Crystal & Symmetry & expt. & Theory & Result \\
\hline
molybdenum disulfide & P6$_{3}$/mmc, #194 & MoS2 (molybdenite, P63/mmc): density = 5.06 g/cm³; MoS2 (molybdenite-2H, P63/mmc): cohesive energy = 1488.1 kJ/mol (298 K, enthalpy of atomisation from thermochemical data) & PBE & density 4.00 g/cm³; energy above competing phases -292 meV/atom; cohesive energy 5.04 eV/atom \\
Ru$_{2}$SiP & Pmc2$_{1}$, #26 & - & r²SCAN & density 8.15 g/cm³; energy above competing phases 16 meV/atom; cohesive energy 5.80 eV/atom; states at Fermi level 0.38 per eV per atom \\